DFT results

r2SCAN gives interstitial O at the Σ5 (210)[001] symmetric tilt grain boundary in fcc Cu (one O atom per 0.14 nm² of boundary, pulled along its normal at 0 K with the lateral lattice held, 30-site bicrystal 3.6 Å across at its narrowest with boundaries 12 Å apart, strain counted from the clean bicrystal's length) (remark: not fully relaxed) a maximum void radius under 33% tensile strain, atomic radii not subtracted of 2.9 angstrom and a greatest lateral slip between neighboring atoms at 33% applied strain of 2.2 angstrom.